spinel lithium orthomolybdate by MGGAC -> computed smallest direct gap 4.697 eV
InPSTe2 (#44), pressure: 2 GPa by r2SCAN meta-GGA -> lattice constant a 3.906 Å, lattice constant b 5.739 Å, lattice constant c 22.67 Å, density 5.661 g/cm³, mean distance to the nearest neighbour 2.694 Å, shortest distance from S to its first shell of neighbours 2.632 Å